Calculated properties

With rSCAN, we obtain for TlNbF$_8$ (Amm2, orthorhombic) (remark: doubtful) a hole conductivity effective mass (directional harmonic mean) of 0.918 mₑ.